Simulation summary

rev-vdW-DF2 run on CH3NCH2/Si-terminated Mo3Si(110) with an O precoverage of 11.8 nm⁻², periodic surface cell of 1.35 square nanometres (remark: this method missed its lab check on clean surfaces; the surface itself rearranges; the layer rearranges into a higher form than its reference, and a lower one may exist; the layer has a lower arrangement that the search missed) finished: adsorption energy (negative values indicate binding) = -2.35 eV
r2SCAN run on tetragonal TaAl3 [I4/mmm, #139], tI8 D0₂₂, shear loading on (110) toward [1-11], all other stresses relaxed finished: true shear stress at a shear strain of 1.4% = 1.47 GPa, true shear stress at a shear strain of 3.5% = 3.66 GPa, true shear stress at a shear strain of 7% = 7.16 GPa, true shear stress at a shear strain of 10.5% = 10.3 GPa, true shear stress at a shear strain of 14% = 12.7 GPa, true shear stress at a shear strain of 17.5% = 14.5 GPa
r²SCAN+rVV10 run on CO adsorbate on a clean TaC(100) substrate, non-dissociative adsorption, θ = 0.78 nm⁻² finished: deformation energy of the substrate = 0.25 eV, distortion energy of the adsorbate, E_dist,ads = 0.02 eV, adsorbate-surface interaction energy relative to the deformed fragments = -1.54 eV, E_ads,nl (nonlocal dispersion part of the adsorption energy) = -0.13 eV, adsorption ΔZPE = 0.07 eV, highest harmonic ν̃ of the adsorbate = 2034 cm^-1
HSE06 run on N on C's site with added H near the interface of nitrided SiO2 on the polar faces of 4H-SiC, depth 3.8 Å into 4H-SiC measured from interface 1, the (0001) Si face of 4H-SiC facing nitrided SiO2 (remark: one site in one model; not checked against measurements) finished: energy change on passivation with the atomic chemical potential set by H2 molecules and the Fermi level at the center of the 4H-SiC bandgap (negative if energy is released) = 1.77 eV
PBE0-D3(BJ)/SMD//B3LYP-D4 run on aqueous Si-O scission with H2PO4⁻ as the etching species (Si(OSiH3)2(OH)-OH cluster for SiO2), 3 additional explicit H₂O, etchant at 1 mol L⁻¹, associative reaction path (remark: this method missed its lab check; the change with temperature is unreliable) finished: log10 of the per-bond transition state theory rate in s⁻¹ at 80 °C in 1 M etchant = 4.4, log10 of the per-bond transition state theory rate in s⁻¹ at 160 °C in 1 M etchant = 4.0
a mean-field microkinetic model on rev-vdW-DF2 (worse than guessing on published processes) run on thermal Co ALD on Co(0001) with Co(iPr-amd)2 as the precursor and NH3 as the co-reactant, doses: 10 Pa for 2 s then 100 Pa for 10 s, with 5 s purges, iPr-amd: N,N'-diisopropylacetamidinate (remark: this model missed its lab check; the precursor already loosens a ligand as it lands; the model has no sink for the precursor's carbon, so any that stays limits growth; saturation is unsure, as dense layers rebuild the surface; self-limited growth, with solid C favoured) finished: net Co deposition per ALD cycle at 300 °C = 0.49 atoms/nm², net Co deposition per ALD cycle at 400 °C = 1.0 atoms/nm²
r²SCAN ΔSCF run on hexagonal La2O3, germanium-zirconium pair (GeLa–ZrLa), charge +2, atom: Ge with 4 O at 1.76 to 1.81 Å, part of the defect (remark: such values missed their lab check) finished: Ge 2p core-level binding energy shift relative to substitutional Ge on the La site in charge state +1 = 0.02 eV, initial-state Ge 2p binding-energy shift with respect to the Ge_La defect with charge +1 = 0.02 eV, core-hole screening contribution to the Ge 2p binding-energy shift with respect to substitutional Ge_La with charge +1 = 0.00 eV
PBEsol on HSE06 geometries run on zircon (ZrSiO4), substitutional nitrogen on the oxygen site (NO), charge +2, spin 1/2, about C1 symmetry, nucleus: N with 1 O at 1.40 Å, 1 Si at 1.83 Å and 1 Zr at 2.21 Å, part of the defect and with the most spin (remark: a lower, rearranged state exists) finished: a_iso(¹⁴N) = 24.3 MHz, ¹⁴N dipolar HFCC A_dip (A∥ = A_iso + 2A_dip) = 36.4 MHz, ¹⁴N nuclear quadrupole coupling constant = -5.84 MHz, N↑ − N↓ in the atom's Voronoi cell = 0.696 electrons
r²SCAN+rVV10 run on aminated m-HfO2(001) with 3.8 bridging NH2/nm² and 3.8 bridging OH/nm², O atom (bonded to N and 2 Hf of the surface) of reacted atomic O (turned into H2NO (with NH2 from the slab, on Hf)), surface coverage 0.95 nm⁻² (remark: the surface is metastable, as it has a lower form; other products may be lower) finished: bond length between adsorbate O and surface N = 1.43 Å, distance from O to the nearest surface Hf atom = 2.11 Å, d_max(O–Hf_surf) = 2.15 Å, height along the surface normal, measured from the adsorbate-free slab's topmost heavy atom = -0.3 Å
DD-PBE0 on HSE06 geometries run on 3C-SiC [F-43m, #216], substitutional copper on the silicon site (CuSi), 3C polytype, charge 0, spin 3/2, about Td symmetry, nucleus: Cu with 4 C at 2.01 Å, part of the defect and with the most spin finished: N↑ − N↓ in the atom's Voronoi cell = 0.670 electrons
HISS run on interstitial H near the interface of ZrO2/SiO2 on Si(001), 1.3 Å into the amorphous SiO2 from interface 1, the upper (001) face of Si against SiO2, bonded to 1 O at charge +1, bonded to 1 Si at charge -1 (remark: one site in one model; shallow levels aren't counted; its rebonding leaves an atom further out short of a bond; its depth differs with its charge) finished: stable charge state q for E_F = E_V (Si) = 1 e, q(E_F = E_C), Si = -1 e
harmonic transition-state theory on rev-vdW-DF2 run on H loss from SiH4* to give SiH3* and H* on the Si-terminated (112) facet of tetragonal-phase MoSi2 already carrying 6.5 Br adatoms per nm², periodic surface cell of 1.24 square nanometres (remark: this method missed its lab check on clean surfaces' barriers; the surface itself rearranges; the layer rearranges into a higher form than its reference, and a lower one may exist; the layer has a lower arrangement that the search missed) finished: log10 of the reverse rate coefficient in s⁻¹ per surface site at 300 °C, for unit coverages of the reacting species = 7.1